DFT results

PW91 run on AuRb (space group No. 221), (110)-oriented surface, 11.9 Å thick layer finished: calculated band gap E_g = 0.97 eV
HSE03 run on B4 MgO, (10-10)-oriented surface, 14.3 Å thick layer finished: calculated band gap E_g = 4.12 eV; vs measured: bulk MgO (rock-salt, Fm-3m): band gap 7.8 eV (approximate)
DFT (PBEsol) run on Al₃Ir (space group No. 194), (11-20)-oriented surface, 10.7 Å thick layer finished: calculated band gap E_g = 0.00 eV
DFT (PBEsol) run on Co₂MnMoP₂ (space group No. 31) finished: calculated band gap E_g = 0.00 eV
PW91 run on Na (space group No. 223), (001)-oriented surface, 14.1 Å thick layer finished: calculated band gap E_g = 0.00 eV; vs measured: bulk Na (bcc, Im-3m): band gap 0 eV (a metal, no gap)
HSE06@PBE run on SnGeS2 (space group Pmc21), sheet, 4 layers finished: calculated band gap E_g = 1.00 eV
HSE06@PBE run on α-quartz O₂Si (space group No. 154) finished: calculated band gap E_g = 7.67 eV; vs measured: band gap 9.0 eV (quartz, approximate)
DFT (PBEsol) run on SrMg2N2 (space group P-3m1), (11-20) surface, 7.3 Å film finished: calculated band gap E_g = 0.67 eV